First-principles data

According to PET-MAD-S 1.6 (machine-learned potential), rhombohedral SnPb4Se2Te3 in No. 160 has a bulk elastic modulus of 41 GPa. According to r2SCAN+rVV10, monoclinic ordered NiTe0.25S0.75 in No. 6 has a volume of 17.1 Å3/atom.